Computed values

Calculations on F on O's site next to Zr on Al's site in α-Al2O3 (space group R-3c) (charge +1, spin 1/2, about C1 symmetry, nucleus: O with 3 Al at 1.83 to 1.99 Å and 1 Zr at 2.16 Å, 2.16 Å from the atom with the most spin) with PBEsol on HSE06 geometries yield an isotropic part of the ¹⁷O hyperfine tensor of -4.29 MHz, an axial component of the ¹⁷O hyperfine tensor, (A∥ − A_iso)/2 of -5.53 MHz, an e²qQ/h for ¹⁷O of 2.46 MHz and an atomic spin population (Voronoi partitioning) of 0.056 electrons. Calculations on hafnium-site tin complexed with hafnium-site tin in m-hafnium(IV) oxide (charge +1, spin 1/2, about C1 symmetry, nucleus: O with 3 Hf at 2.03 to 2.16 Å, 2.83 Å from the atom with the most spin) with r2SCAN on HSE06 geometries (remark: in a test radical the isotropic part was over 25% off the all-electron value) yield an isotropic part of the ¹⁷O hyperfine tensor of -8.88 MHz and an axial component of the ¹⁷O hyperfine tensor, (A∥ − A_iso)/2 of -9.92 MHz. With DD-PBE0 on HSE06 geometries, we obtain for an oxygen self-interstitial complexed with zirconium-site hafnium in m-zirconium(IV) oxide (charge -1, spin 1/2, about C1 symmetry, nucleus: O with 1 Hf at 2.05 Å and 2 Zr at 2.07 to 2.12 Å, 4.48 Å from the atom with the most spin) (remark: this charge is never the stable one) an isotropic part of the ¹⁷O hyperfine tensor of -5.19 MHz, an axial component of the ¹⁷O hyperfine tensor, (A∥ − A_iso)/2 of -3.20 MHz, an e²qQ/h for ¹⁷O of -0.83 MHz and an atomic spin population (Voronoi partitioning) of 0.018 electrons. Calculations on hafnium-site silicon complexed with oxygen-site nitrogen in hafnium zirconate (space group Pc) (polar orthorhombic phase, Hf and Zr in alternate (001) planes, charge 0, spin 1/2, on the O site with 2 Hf and 1 Zr at a mean 2.11 Å, about C1 symmetry, nucleus: O with 1 Si at 1.98 Å, 2 Zr at 2.15 to 2.31 Å and 1 Hf at 2.18 Å, 2.64 Å from the atom with the most spin) with PBEsol on HSE06 geometries (remark: this charge is never the stable one) yield an isotropic part of the ¹⁷O hyperfine tensor of -7.22 MHz, an axial component of the ¹⁷O hyperfine tensor, (A∥ − A_iso)/2 of -4.48 MHz, an e²qQ/h for ¹⁷O of -1.68 MHz and an atomic spin population (Voronoi partitioning) of 0.027 electrons.